formula, symmetry, case, functional, phonon frequency at which cumulative κ_lat reaches 50% of the total [cm-1], phonon frequency at which cumulative κ_lat reaches 90% of the total [cm-1]
In2AlCrO6, R3, at 300 K, r2SCAN+U, 71, 132